{"formula": "WMoSTe₃", "sg": "Pmc2₁", "case": "biaxially strained by +1% in the (001) plane", "xc": "rev-vdW-DF2", "lattice constant a [Å]": 3.471, "lattice constant b [Å]": 6.002, "lattice constant c [Å]": 13.90, "density [g/cm³]": 7.965, "mean distance to the nearest neighbour [Å]": 2.581, "shortest distance from Te to its first shell of neighbours [Å]": 2.721}
{"formula": "BaCaZr₂O₆", "sg": "Pm", "xc": "MACE-MPA-0 (machine-learned potential)", "remark": "doubtful; without LO-TO splitting", "top optical phonon [cm-1]": 737}
{"formula": "MgMn₅O₈", "sg": "C2", "xc": "PBE+U", "volume [Å³/atom]": 11.6}
{"formula": "InGaPSb", "sg": "Pmm2", "case": "biaxially strained by +2% in the (001) plane", "xc": "PBE+D3(BJ)", "energy relative to the unstrained cell [meV/atom]": 5.059, "mean in-plane stress, positive in tension [GPa]": 1.567}
{"formula": "Mn₂CoO₃", "sg": "P3̄m1", "xc": "SevenNet-0 (machine-learned potential)", "shear modulus (Hill average) [GPa]": 44.96, "Young's modulus (Hill average) [GPa]": 120.2, "elastic constant C11 [GPa]": 199.5, "elastic constant C12 [GPa]": 107.5, "elastic constant C13 [GPa]": 80.82, "elastic constant C33 [GPa]": 176.8}
{"formula": "Pd₅AuSn₂", "sg": "Amm2", "case": "external pressure of 8 GPa", "xc": "PBEsol", "density of states within about 0.2 eV of the Fermi level [states/eV per atom]": 0.350}
{"formula": "PtPd₃Ge₂Si₂", "sg": "Pm", "case": "applied [100]–[010] shear of +1.12%", "xc": "PBEsol", "calculated band gap [eV]": 0.00}
{"formula": "TaWO₄", "sg": "Cmmm", "case": "external pressure of 5 GPa", "xc": "PBEsol", "lattice constant a [Å]": 6.966, "lattice constant b [Å]": 7.000, "lattice constant c [Å]": 2.743, "density [g/cm³]": 10.65, "mean distance to the nearest neighbour [Å]": 1.981}
{"formula": "Fe₅Ni₃", "sg": "C222", "case": "biaxially strained by +1% in the (001) plane", "xc": "PBEsol", "lattice constant a [Å]": 4.978, "lattice constant b [Å]": 7.247, "lattice constant c [Å]": 4.907, "density [g/cm³]": 8.543, "mean distance to the nearest neighbour [Å]": 2.436, "shortest distance from Ni to its first shell of neighbours [Å]": 2.419}
{"formula": "Ba2ScTaO6", "sg": "Pmm2", "xc": "PBEsol", "volume [Å³/atom]": 13.8}
{"formula": "InAl2N3", "sg": "P-3m1", "xc": "GW (G0W0@PBE)", "calculated smallest direct gap [eV]": 2.747}
{"formula": "WMo₃O₁₂", "sg": "Pm", "case": "biaxially strained by +1.5% in the (001) plane", "xc": "LDA", "calculated band gap [eV]": 1.52}
{"formula": "LuNi2B2C", "sg": "I4/mmm", "case": "-0.5% biaxial strain in the (110) plane", "xc": "r2SCAN", "density of states within about 0.2 eV of the Fermi level [states/eV per atom]": 0.470, "energy relative to the unstrained cell [meV/atom]": 0.766, "mean in-plane stress, positive in tension [GPa]": -2.133}
{"formula": "rock-salt zirconium nitride", "sg": "Fm3̄m", "xc": "LAK", "density of states within about 0.2 eV of the Fermi level [states/eV per atom]": 0.338, "mean Fermi velocity [10⁵ m/s]": 10.13}
{"formula": "Ge2PbC3", "sg": "P3m1", "xc": "rev-vdW-DF2", "density of states within about 0.2 eV of the Fermi level [states/eV per atom]": 0.190}
{"formula": "CsScBr2Cl", "sg": "P4/mmm", "xc": "PET-MAD-S 1.6 (machine-learned potential)", "volume [Å³/atom]": 30.4}
{"formula": "orthorhombic dimolybdenum carbide", "case": "+3% [100] uniaxial strain", "xc": "r2SCAN", "density of states within about 0.4 eV of the Fermi level [states/eV per atom]": 0.586}
{"formula": "Pb₄S₃Se", "sg": "P2/c", "xc": "PBE", "density [g/cm³]": 7.518, "mean distance to the nearest neighbour [Å]": 2.991, "lattice constant a [Å]": 7.412, "lattice constant b [Å]": 8.562, "lattice constant c [Å]": 7.413, "β of the conventional cell [°]": 109.5}
{"formula": "Fe₄Co₃Ni", "sg": "P4/mmm", "case": "ordered, space group P4/mmm, 33% unlike pairs", "xc": "EAM (force field)", "volume [Å³/atom]": 11.4}
{"formula": "TiSnGe₂O₈", "sg": "Cmmm", "case": "at the lattice parameters of HfSnGe₂O₈", "xc": "HSE06", "calculated band gap [eV]": 3.27}
{"formula": "LaLuSc2O6", "sg": "R3", "xc": "PBEsol", "mean electron mass [m_e]": 1.53}
{"formula": "Hf4Si3Ge", "sg": "P2/m", "xc": "TPSS", "remark": "doubtful: it includes the strain energy of another functional's geometry", "energy of formation [eV/atom]": -0.51}
{"formula": "CaIn₂Sn", "sg": "P4/mmm", "xc": "r2SCAN", "density [g/cm³]": 6.165, "mean distance to the nearest neighbour [Å]": 3.291, "lattice constant a [Å]": 4.654, "lattice constant c [Å]": 4.829, "mean distance from the In site to its 12 nearest neighbours [Å]": 3.333}
{"formula": "NbWMo2S8", "sg": "P3m1", "case": "+2.25% biaxial strain in the (0001) plane", "xc": "PBE+D3(BJ)", "remark": "doubtful: the average over energy may be far from the value at the Fermi level itself, and can even change the other way", "density of states within about 0.4 eV of the Fermi level [states/eV per atom]": 0.193}